DFT results

* Sc<sub>4</sub>PdNi<sub>3</sub>(10-10) slab in R-3m, 6.5-Å-thick slab: HSEsol (remark: doubtful: it includes the strain energy of another functional's geometry) γ<sub>surf</sub> 1.65 J m⁻²